Simulation summary

Si substituting for Ta at the (10-11) twin boundary in WC-type TaN, one solute atom per 0.90 nm² / r²SCAN (remark: not checked against measurements) / solute segregation energy to the energetically preferred site from a substitutional site in bulk TaN (negative if bound): -1.33 eV